| Formula | Case | Functional | Remark | Result |
|---|---|---|---|---|
| N-vacancy defect near the interface of pseudomorphically strained Al<sub>0.5</sub>Ga<sub>0.5</sub>N on GaN(0001) | depth 6.2 Å in GaN, interface 2 = N-polar (000-1) GaN meeting Al<sub>0.5</sub>Ga<sub>0.5</sub>N, 4 Ga nearest neighbours | HSE06 | one site in one model; a metastable level; this method missed its lab check | position of the vertical +2 → +1 level above the top of the valence band of GaN 1.34 eV; lattice relaxation energy following the vertical +2 → +1 transition 0.93 eV; position of the vertical +1 → +2 level above the top of the valence band of GaN -0.40 eV; lattice relaxation energy following the vertical +1 → +2 transition 0.81 eV; mass-weighted displacement ΔQ between charge states +2 and +1 3.6 amu^½ Å |
| amorphous In-Ga-Zn oxide (In:Ga:Zn = 1:1:4) | O atom (bonded to 2 In and 2 Zn; 2.72 Å from the defect) at an O vacancy holding two H (charge +2; as one H on metal and a hydroxyl; the missing O was bonded to 1 In and 3 Zn; nearest metals Zn at 1.9 Å, Zn at 2.0 Å, Zn at 2.4 Å, In at 2.6 Å and Ga at 3.1 Å) | r2SCAN | such values missed their lab check; a learned potential made the glass | ¹⁷O quadrupole coupling constant (C_Q) 2.16 MHz; asymmetry parameter of the nuclear quadrupole interaction 0.53 |
| a-SiO<sub>2</sub> surface, OH coverage 4.1 nm⁻² | etch step (*O)2Si(OH)2 + HF(g) + H2O(g) → (*O)2SiF(OH) + H2O(g) + H2O(g) (HF replacing OH, with H2O as the proton's relay), reactant-state bonds at one Si centre: r(Si–O) = 1.60/1.63/1.64/1.64 Å, cell area = 1.45 nm² | ωB97M-V//r2SCAN+rVV10 | r2SCAN+rVV10 missed its lab check on barriers; one patch of a glass that a learned potential made; one site of one small amorphous model; the surface is metastable, as it has a lower form | activation energy from the adsorbed state 0.66 eV; saddle-point energy relative to the separated reactants -0.62 eV; reverse activation energy from the adsorbed products 0.48 eV; overall activation energy with desorption included, taken as the largest climb from any state to a later one 1.04 eV |
| reduced-density amorphous InGaZnO<sub>4</sub> (ρ = 5.24 g cm⁻³) | Zn atom (bonded to 4 O; 3.51 Å from the defect) at interstitial H (charge -1; as H on metal; nearest metals Ga at 1.6 Å, Ga at 1.8 Å, Ga at 2.6 Å, Zn at 2.7 Å and Zn at 3.4 Å) | HSE06 on r2SCAN geometries | such values missed their lab check; a learned potential made the glass; usually not the lowest form at this charge | ⁶⁷Zn quadrupole coupling C_Q (eQV_zz/h) -24.7 MHz |